Computed values

tetragonal PbTiO3(001) thin film (space group P4mm) with iron (001) top and bottom electrodes shorted together, 17 cation planes thick, ending in TiO2, bcc Fe strained to fit the film, abrupt single-domain model, at the interface that the polarization points toward / r2SCAN+rVV10 (remark: not checked against measurements) / O(film)–Fe(electrode) contacts per unit interface area: 13.3 per nm² / d_min(O_film–Fe_electrode): 2.00 angstrom / mean separation of film O and electrode Fe atoms in contact across the interface: 2.00 angstrom / Ti(film)–Fe(electrode) contacts per unit interface area: 33.2 per nm² / d_min(Ti_film–Fe_electrode): 2.67 angstrom / mean separation of film Ti and electrode Fe atoms in contact across the interface: 2.80 angstrom